Computed values

trigonal NiCuAl (space group P3m1) / GGA-PBE / density of states within about 0.2 eV of the Fermi level 0.534 states/eV per atom / mean Fermi velocity 4.899 10⁵ m/s
TiNbRuAl2 (space group I4mm), (110) surface, 6.5 Å film / DFT-LDA / density of states within about 0.2 eV of the Fermi level 0.618 states/eV per atom
tetragonal Zr2N (space group P42/mnm) / vdW-DF-cx / density of states within about 0.2 eV of the Fermi level 0.515 states/eV per atom
AlCu (space group R-3m), (10-10) surface, 4.8 Å film / GGA-PBEsol / density of states within about 0.2 eV of the Fermi level 0.379 states/eV per atom
NbSi2, slab model of the (0001) surface, thickness t ≈ 13 Å / DFT-LDA / density of states within about 0.2 eV of the Fermi level 0.694 states/eV per atom
1T-NbSe2 / PBE+D3(BJ) / density of states within about 0.2 eV of the Fermi level 0.550 states/eV per atom / mean Fermi velocity 5.111 10⁵ m/s
orthorhombic InSb (space group Pmmn), (010) surface plane, 12.2 Å thick / DFT-LDA / density of states within about 0.2 eV of the Fermi level 0.512 states/eV per atom
hcp Cu (space group P63/mmc), (11-20) surface plane, 6.4 Å thick / GGA-PBE / density of states within about 0.2 eV of the Fermi level 0.343 states/eV per atom
monoclinic ordered NiGe0.5Si0.5 (space group P21/m), (010) surface plane, 3.4 Å thick / GGA-PBEsol / density of states within about 0.2 eV of the Fermi level 0.613 states/eV per atom
orthorhombic TiAl2 (space group Cmmm), (010) surface plane, 18.1 Å thick / DFT-LDA / density of states within about 0.2 eV of the Fermi level 0.460 states/eV per atom
orthorhombic TiSi (space group Cmmm), (100) surface plane, 5.5 Å thick / GGA-PBE / density of states within about 0.2 eV of the Fermi level 0.944 states/eV per atom
hexagonal close-packed Zn, (0001) surface plane, 16.2 Å thick / GGA-PBEsol / density of states within about 0.2 eV of the Fermi level 0.203 states/eV per atom
CoCuSi2 (space group Pmc21), (010) surface, 17.3 Å film / DFT-LDA / density of states within about 0.2 eV of the Fermi level 0.442 states/eV per atom
tetragonal CrSi2 (space group I4/mmm), (110) surface plane, 8.6 Å thick / r²SCAN (remark: doubtful) / density of states within about 0.2 eV of the Fermi level 0.608 states/eV per atom
RuIr, slab model of the (0001) surface, ~9 Å thick ({0001} of the parent hexagonal lattice), outermost Ir replaced by Ag / GGA-PBE (remark: doubtful: the average over energy may be far from the value at the Fermi level itself, and can even change the other way) / density of states within about 0.2 eV of the Fermi level 0.887 states/eV per atom
Hf2CO (space group R-3m), (10-10) surface, 5.6 Å film / GGA-PBE / density of states within about 0.2 eV of the Fermi level 0.465 states/eV per atom
orthorhombic HfWO4 (space group Cmmm), (010) surface plane, 6.9 Å thick / GGA-PBEsol / density of states within about 0.2 eV of the Fermi level 0.713 states/eV per atom
1T-RhTe2 (space group P-3m1), (11-20) surface, 9.8 Å film / GGA-PBE / density of states within about 0.2 eV of the Fermi level 0.604 states/eV per atom
rhombohedral TaS2 (space group R-3m), atomically thin sheet, 3-layer-thick film / DFT-LDA / density of states within about 0.2 eV of the Fermi level 0.493 states/eV per atom
PdNiGeSi (space group Pmm2), (110) surface, 7.0 Å film / GGA-PBEsol / density of states within about 0.2 eV of the Fermi level 0.373 states/eV per atom
Ti, slab model of the (10-10) surface, thickness ≈ 14 Å, Mo substituted for the outermost Ti / GGA-PBE / density of states within about 0.2 eV of the Fermi level 1.312 states/eV per atom
monoclinic PdNiGe2 (space group P21/m), (010) surface plane, 7.0 Å thick / GGA-PBE (remark: doubtful) / density of states within about 0.2 eV of the Fermi level 0.410 states/eV per atom
rock-salt LaAs (space group Fm-3m), (110) surface, 15.3 Å film / GGA-PBE / density of states within about 0.2 eV of the Fermi level 0.262 states/eV per atom
rhombohedral NiCu4 (space group R-3m), (10-11) surface plane, 8.6 Å thick / GGA-PBEsol / density of states within about 0.2 eV of the Fermi level 0.545 states/eV per atom
orthorhombic Fe3Ni2 (space group Immm), (001) surface plane, 13.1 Å thick / DFT-LDA / density of states within about 0.2 eV of the Fermi level 1.151 states/eV per atom / spin polarisation near the Fermi level -26.91 % / largest spin moment on one atom 2.444 μB
trigonal PdNiAgIn2 (space group P3m1), (11-20) surface plane, 6.5 Å thick / PW91 (remark: doubtful) / density of states within about 0.2 eV of the Fermi level 0.562 states/eV per atom
Heusler ScCu2In, (110) surface plane, 6.7 Å thick / GGA-PBEsol / density of states within about 0.2 eV of the Fermi level 0.632 states/eV per atom
bcc Fe (space group Im-3m), (001) surface, 9.8 Å film / optB88-vdW / density of states within about 0.2 eV of the Fermi level 1.256 states/eV per atom / spin polarisation near the Fermi level -6.41 % / largest spin moment on one atom 2.834 μB
TaNi2, slab model of the (110) surface, thickness t ≈ 11 Å / GGA-PBE / density of states within about 0.2 eV of the Fermi level 0.583 states/eV per atom
tetragonal NbSiAs (space group P4/nmm), (100) surface plane, 6.9 Å thick / GGA-PBEsol / density of states within about 0.2 eV of the Fermi level 0.587 states/eV per atom
tetragonal FeCoTe2 (space group P-4m2), atomically thin sheet, 2-layer-thick film / DFT-LDA (remark: doubtful) / density of states within about 0.2 eV of the Fermi level 0.706 states/eV per atom
trigonal HfSTe (space group P3m1) / PBE+D3(BJ) / density of states within about 0.2 eV of the Fermi level 0.222 states/eV per atom / mean Fermi velocity 3.876 10⁵ m/s